Computed values

Formula & Space group & System & Method & Remark & Result & experiment \\
\hline
Pb6SnS7 & R-3 & Se substituting for S (next to 5 Pb and 1 Sn), 7.14% Se & DFT-HSE06 & doubtful: the cells may differ in a second way, such as a distortion that only some of them made, so their differences needn't come from the stated change & lattice constant a 11.15 Å; lattice constant c 10.40 Å; change in volume per atom 1.342 % & - \\
h-WO$_{3}$ & P6/mmm, No. 191 & - & DSH & - & calculated widest gap near the Fermi level 2.136 eV; calculated gap between filled and empty levels 2.136 eV & WO3 (hexagonal, P6/mmm): optical gap 3.17 eV (nanostructure, hydrothermal nanosheet film grown with 20% ethanol, UV-Vis Tauc plot) \\
Ba$_{2}$PdSe(11$\bar{2}$0) surface & R$\bar{3}$m, No. 166 & 6.8 Å slab & SevenNet-l3i5 (machine-learned potential) & - & surface energy 0.5 J/m² & - \\
Nb$_{2}$Mn$_{3}$Si & P6$_{3}$/mmc, No. 194 & - & DFT-r2SCAN & - & elastic constant C13 78.72 GPa; elastic constant C33 371.9 GPa; elastic constant C44 92.93 GPa; largest spin moment on one atom 1.798 μB; Poisson's ratio (Hill average) 0.223; longitudinal speed of sound in a polycrystal 6.439 km/s & - \\
rhombohedral KNaLiAu3P2 & #160 & - & SevenNet-0+D3(BJ) (machine-learned potential) & - & highest zone-centre vibration of the computed cell 367.0 cm⁻¹ & - \\
LiZrNiIn & F-43m & Cu substituting for Ni, 1 in 8 & DFT-HSE06 & - & calculated widest gap near the Fermi level 0.618 eV; calculated gap between filled and empty levels 0.000 eV & - \\
In$_{3}$Ga$_{2}$P$_{2}$Sb$_{3}$ & C2, No. 5 & Si$_\text{Ga}$, 1-in-6 replacement & DFT (LDA) & - & calculated gap between filled and empty levels 0.000 eV & - \\
Y2Pt4InAl & - & (10-10) film, about 8 Å thick, with Co for the outermost Pt & HISS & doubtful & work function 3.4 eV & - \\
ZnGeN$_{2}$ & I$\bar{4}$2d, No. 122 & - & DFT-PBEsol & - & static permittivity 11 & - \\
NbMo$_{3}$ & Fm$\bar{3}$m, No. 225 & - & SevenNet-0 (machine-learned potential) & - & volume 16 Å³ per atom & - \\
Ir$_{3}$CoSi$_{2}$(110) surface & Pmc2$_{1}$, No. 26 & 3.5 Å slab & DFT-HSE06 & - & density of states within about 0.2 eV of the Fermi level 0.438 states/eV per atom; spin polarisation near the Fermi level 19.21 %; largest spin moment on one atom 2.305 μB & - \\
GeSnO$_{4}$ & P2$_{1}$/c, No. 14 & - & DFT-PBEsol & - & mean electron mass 0.19 electron masses & - \\